Computed values

With DD-PBE0 on HSE06 geometries, we obtain for the Mg_Al–C_N complex in AlN (charge 0, spin 1, about Cs symmetry, nucleus: N with 4 Al at 1.89 to 1.90 Å, 2.94 Å from the atom with the most spin) (remark: the ground state is unsure) an isotropic ¹⁴N hfcc of 2.36 MHz, a nitrogen-14 anisotropic hyperfine parameter (A∥ − a)/2 of 1.22 MHz, a CQ(¹⁴N) of 0.17 MHz and an atomic spin population (Voronoi partitioning) of 0.040 electrons. Calculations on the F_i–Sn_Ga complex in GaN (charge +1, spin 1/2, about C1 symmetry, nucleus: N with 3 Ga at 1.89 to 1.95 Å and 1 F at 2.16 Å, with the most spin) with HSE06 yield an isotropic ¹⁴N hfcc of 32.2 MHz, a nitrogen-14 anisotropic hyperfine parameter (A∥ − a)/2 of 39.1 MHz, a CQ(¹⁴N) of 4.08 MHz, an EFG asymmetry parameter η of 0.06, an atomic spin population (Voronoi partitioning) of 0.811 electrons and a site-projected net spin of s character (PAW sphere) of 0.022 electrons.